Computed values

When the (100) face of lead tin selenide (Pb4SnSe5) (I4/mmm, No. 139) (thickness t = 4.3 Å) is calculated with GGA-PBEsol, the surface energy is 0.27 J/m².